gas-phase dissociative ionization e⁻ + SiH3CH2SiH2Me → SiH3CH2SiHCH3⁺ (rearranged) + H + 2 e⁻, parent molecule: 1,3-disilabutane | PBE0-D3(BJ)//ωB97X-D3(BJ) (remark: not checked against measurements) | thermochemical threshold energy at 0 K: 9.96 eV
Co(0001) (clean surface), ordered monolayer of the alcohol C4H10O (R-OH → RO* + ½ H2, R = butyl), 1-molecule cell, 4.76 molecules/nm² | BEEF-vdW on rev-vdW-DF2 geometries (remark: not checked against measurements; uncertain by about 0.2 μB) | change in the ferromagnetic slab's spin moment on coating: 0.0 μB per molecule
AuTe2Cl (Cmcm), r2SCAN structure, axes a < c < b | LAK + Boltzmann transport with a constant mean free path (remark: not checked against measurements; without dispersion, so weakly bound layers or chains may lie too far apart; its Fermi surface is small, so slight doping could change this greatly) | transverse orbital magnetoresistance Δρ/ρ (averaged over three axes, with field times mean free path at 100 T nm): 4.2 % | transverse orbital magnetoresistance Δρ/ρ (averaged over three axes, with field times mean free path at 1000 T nm): 230 % | longitudinal orbital magnetoresistance Δρ/ρ (averaged over three axes, with field times mean free path at 100 T nm): 2.2 % | longitudinal orbital magnetoresistance Δρ/ρ (averaged over three axes, with field times mean free path at 1000 T nm): 42 %
gaseous WF4Cl2⁺, doublet, cation of: dichlorotetrafluorotungsten | ωB97X-D3(BJ) | Hirshfeld spin population on each Cl atom: 0.51
L21 AlHfNi2, r²SCAN geometry | PBEsol + Boltzmann transport with a constant mean free path (remark: not checked against measurements) | transverse orbital magnetoresistance Δρ/ρ (averaged over three axes, with field times mean free path at 100 T nm): 1.2 % | transverse orbital magnetoresistance Δρ/ρ (averaged over three axes, with field times mean free path at 1000 T nm): 39 % | longitudinal orbital magnetoresistance Δρ/ρ (averaged over three axes, with field times mean free path at 100 T nm): 0.72 % | longitudinal orbital magnetoresistance Δρ/ρ (averaged over three axes, with field times mean free path at 1000 T nm): 11 %
AlRu (Pm-3m), Si substituting for Al at the (110) antiphase boundary, 1/2[1-11] shift, after a sideways translation away from the ideal geometry | RPBE on r²SCAN geometries (remark: not checked against measurements) | segregation energy (on the site nearest the fault plane, negative if bound): 0.230 eV | segregation energy (on the lowest site near the fault, negative if bound): 0.023 eV
Gd substituting for Hf paired with an O vacancy at the 180° domain wall on (010) in polar orthorhombic (Pca2₁) Hf0.5Zr0.5O2, DW with tetragonal motif retained and polar layers lined up, [001] layered cation order, net defect charge +1 e, frac. coords (0, 0, 0) and (0.25, -0.25, 0.25) in the nonpolar parent, O site (CN 3), 53 Å² of DW per defect | HSE06 on r²SCAN+rVV10 geometries (remark: not checked against measurements; uncorrected for its images' field, which can attract the wall) | size of its energy difference between the two domains: 0.084 eV
pristine Cu(111) against a methylated amorphous SiO2 model of SiOCH bearing 2.8 Si-CH3 and 1.4 OH groups per nm², initial uptake of bis(ethylcyclopentadienyl)ruthenium after the inhibitor diethyl sulfide (100 Pa; a layer with a one-molecule gap in each cell wherever it stays), precursor gas at 10 Pa | transition-state theory on r²SCAN+rVV10 (no better than guessing on published processes) (remark: this method missed its lab check on sticking probabilities; first steps on ideal surfaces, not a film's selectivity; one patch of a glass that a learned potential made; the limits are for a further step that takes 1 s or no time; the slab may have a lower form; this approach missed its lab check on selectivity; uptake on Cu(111) is rough; uptake on SiOCH may be too high) | lower limit of log10 of the uptake rate on Cu(111) over that on SiOCH (150 °C): 16.4 | upper limit of log10 of the uptake rate on Cu(111) over that on SiOCH (150 °C): 22.8